{"compound": "Mn₄Cu₃LaO₁₂", "space_group": "No. 204", "method": "r2SCAN+U", "minimum manganese–oxygen bond distance d_min [Å]": 1.93, "minimum copper–oxygen bond distance d_min [Å]": 1.97, "minimum lanthanum–oxygen bond distance d_min [Å]": 2.58}
{"compound": "CuK₄CsAs₂", "space_group": "No. 194", "method": "r2SCAN+rVV10", "minimum copper–arsenic bond distance d_min [Å]": 2.32, "minimum potassium–arsenic bond distance d_min [Å]": 3.26, "minimum cesium–copper bond distance d_min [Å]": 3.34}
{"compound": "Mo₅Zr", "space_group": "No. 12", "method": "r²SCAN", "d_NN(Mo–Mo) [Å]": 2.66, "minimum zirconium–molybdenum bond distance d_min [Å]": 2.83}
{"compound": "Al₂CuMo", "space_group": "No. 65", "method": "r²SCAN", "minimum copper–aluminum bond distance d_min [Å]": 2.68, "minimum molybdenum–aluminum bond distance d_min [Å]": 2.68}
{"compound": "In₃Cr₂Ti₄C₃", "space_group": "No. 15", "method": "r²SCAN", "minimum chromium–carbon bond distance d_min [Å]": 2.07, "minimum titanium–carbon bond distance d_min [Å]": 2.10, "minimum chromium–indium bond distance d_min [Å]": 2.96}
{"compound": "Sn₄Cu₃PdCa₂", "space_group": "No. 115", "method": "r²SCAN", "minimum copper–tin bond distance d_min [Å]": 2.53, "minimum palladium–tin bond distance d_min [Å]": 2.63, "minimum calcium–tin bond distance d_min [Å]": 3.38}
{"compound": "AlVZr", "space_group": "No. 99", "method": "r²SCAN", "d_NN(V–V) [Å]": 2.54, "minimum vanadium–aluminum bond distance d_min [Å]": 2.71, "minimum zirconium–vanadium bond distance d_min [Å]": 2.86, "minimum zirconium–aluminum bond distance d_min [Å]": 2.95}
{"compound": "VFeFrF₆", "space_group": "No. 74", "method": "r2SCAN+U", "minimum vanadium–fluorine bond distance d_min [Å]": 1.92, "minimum iron–fluorine bond distance d_min [Å]": 2.00, "minimum francium–fluorine bond distance d_min [Å]": 3.21}
{"compound": "Rb2KHoF6", "space_group": "Fm-3m", "method": "r²SCAN", "minimum holmium–fluorine bond distance d_min [Å]": 2.14, "minimum potassium–fluorine bond distance d_min [Å]": 2.50, "minimum rubidium–fluorine bond distance d_min [Å]": 3.29}
{"compound": "Bi₄Au₃Pd", "space_group": "No. 25", "method": "r²SCAN", "minimum palladium–bismuth bond distance d_min [Å]": 2.79, "minimum palladium–gold bond distance d_min [Å]": 2.86, "d_NN(Au–Au) [Å]": 2.91, "minimum gold–bismuth bond distance d_min [Å]": 2.91}
{"compound": "Ga₃Pd₂Mg₃", "space_group": "No. 63", "method": "r²SCAN", "minimum palladium–gallium bond distance d_min [Å]": 2.48, "minimum magnesium–gallium bond distance d_min [Å]": 2.80, "minimum magnesium–palladium bond distance d_min [Å]": 2.82}
{"compound": "KBa2P", "space_group": "R3m", "method": "r2SCAN+rVV10", "minimum barium–phosphorus bond distance d_min [Å]": 3.17, "d_NN(K–K) [Å]": 4.64}
{"compound": "TiInRb₂Br₆", "space_group": "No. 14", "method": "r2SCAN+U+rVV10", "minimum titanium–bromine bond distance d_min [Å]": 2.59, "minimum indium–bromine bond distance d_min [Å]": 3.13, "minimum rubidium–bromine bond distance d_min [Å]": 3.39}
{"compound": "V₄CaSr₃O₁₂", "space_group": "No. 10", "method": "r2SCAN+U", "minimum vanadium–oxygen bond distance d_min [Å]": 1.83, "minimum calcium–oxygen bond distance d_min [Å]": 2.56, "minimum strontium–oxygen bond distance d_min [Å]": 2.60}
{"compound": "TiS", "space_group": "I41md", "method": "r²SCAN", "minimum titanium–sulfur bond distance d_min [Å]": 2.48}
{"compound": "Hg₂AgPO₄", "space_group": "No. 55", "method": "r²SCAN", "minimum phosphorus–oxygen bond distance d_min [Å]": 1.54, "minimum mercury–oxygen bond distance d_min [Å]": 2.26, "minimum silver–oxygen bond distance d_min [Å]": 2.30}